DFT results

Crystal; Space group; Case; Theory; Result
InO3Sc; R32; +1.6% strain along [11-20], no Poisson relaxation; PBEsol; "mean distance to the nearest neighbour 2.105 Å; shortest distance from O to its first shell of neighbours 2.076 Å; longest distance from O to its first shell of neighbours 2.291 Å"
Cd2PbSSe2; I-4m2; on the lattice of Cd2HgSSe2; PBE; "mean distance to the nearest neighbour 2.602 Å; mean distance from the Pb site to its 4 nearest neighbours 2.867 Å"
Au3RbS2; C2/m; -2.25% strain along [010], no Poisson relaxation; r2SCAN; "mean distance to the nearest neighbour 2.472 Å; shortest distance from S to its first shell of neighbours 2.296 Å; longest distance from S to its first shell of neighbours 2.318 Å"
CoFeNi; P2/m; +1.6% strain along [001], no Poisson relaxation; PBE; "mean distance to the nearest neighbour 2.503 Å; shortest distance from Fe to its first shell of neighbours 2.502 Å; longest distance from Fe to its first shell of neighbours 2.608 Å"
Ag2Cd; Immm; (001) plane strained biaxially by +2.4%, remaining dimensions unchanged; PBE; "mean distance to the nearest neighbour 2.979 Å; shortest distance from Cd to its first shell of neighbours 2.979 Å; longest distance from Cd to its first shell of neighbours 3.121 Å"
La2ScFeO6; P-6m2; on the lattice of La2ScAlO6; PBE; "mean distance to the nearest neighbour 2.074 Å; mean distance from the Fe site to its 2 nearest neighbours 1.842 Å"
O8SiTi3; C2/m; at the lattice parameters of Sn3SiO8; PBEsol; "mean distance to the nearest neighbour 1.930 Å; mean distance from the Ti site to its 6 nearest neighbours 2.033 Å"
AlN8ScY6; C2/m; -3% strain along [001], no Poisson relaxation; PBEsol; "mean distance to the nearest neighbour 2.305 Å; shortest distance from Al to its first shell of neighbours 2.203 Å; longest distance from Al to its first shell of neighbours 2.232 Å"
ClGa2N; -; sheet; PBE; "mean distance to the nearest neighbour 2.004 Å; height between the outermost atoms 5.591 Å; lattice constant a 3.285 Å; lattice constant b 9.579 Å; mean distance from the Ga site to its first shell of neighbours 1.880 Å"
GeN4Si2; Cc; (001) plane strained biaxially by -3%, remaining dimensions unchanged; PBE; "mean distance to the nearest neighbour 1.731 Å; shortest distance from Ge to its first shell of neighbours 1.800 Å; longest distance from Ge to its first shell of neighbours 1.824 Å"
L10 MnPd; -; shear strain of +1.8% between the [100] and [001] directions; PBE; "mean distance to the nearest neighbour 2.700 Å; shortest distance from Mn to its first shell of neighbours 2.700 Å; longest distance from Mn to its first shell of neighbours 2.842 Å"
Hf3SnZr4; Pmm2; +4.5% strain along [001], no Poisson relaxation; PBE; "mean distance to the nearest neighbour 3.160 Å; shortest distance from Hf to its first shell of neighbours 3.148 Å; longest distance from Hf to its first shell of neighbours 3.363 Å"